First-principles data

| formula | system | functional | remark | result |
|---|---|---|---|---|
| trivalent Ge center back-bonded to two Ge atoms and one O atom near the Ge(001)/GeO$_2$ interface | 0.9 Å into the Ge from interface 1, total charge 0, reaction: Ge• + HF → Ge-F + H | HISS | one path at one site in one model; a route with other bond changes is lower; the path isn't fully converged; more than one step, with one saddle converged; not checked against measurements | E$_{TS}$ relative to neutral DB + HF(g) 1.76 eV |
| isopropyl alcohol (IPA) on a clean Ni(111) surface | adsorbed as the whole molecule, 1.20 per square nanometre | r2SCAN+rVV10 | - | d$_{min}$(O_ads-Ni_surf) 2.09 angstrom; maximum adsorption-induced C–O bond length change 0.030 angstrom |
| hydroxylated α-Al$_2$O$_3$(0001) surface with 15.3 bridging OH groups per nm² | band of the Al-O stretch of OH bonded to two Al and Hf (mixed with the motion of the slab's own bonds; antisymmetric Al-O stretch of OH bonded to two Al; the lower in wavenumber of 2 such; one mode per cell) at the reacting site before the step O-H* + (O)2HfCl2* → (O)3HfCl* + HCl (earlier: HfCl4 binds at O-H and loses Cl as HCl, then the grafted group loses Cl as HCl to another O-H), 1.4 nm² supercell | rev-vdW-DF2 | - | mean length of the bonds involved in the stretch 1.894 angstrom |
| Cl substituting for Ni at the coincidence interface of Si-terminated NiSi2(111) with Si-terminated 3C-SiC(111) | one solute atom per 1.13 nm², matched at 9:13 surface cells, rotated by 13.9°, SiC strained by 2.9% and 2.9% | DFT (r2SCAN) | not checked against measurements; an idealized interface, with no sites tried inside the SiC; the conductor would break within itself first; includes a transfer of charge that parted faces wouldn't have | FS segregation energy on the SiC side of the fracture with respect to substitutional solute in bulk NiSi$_2$ (negative favors segregation) -6.66 eV |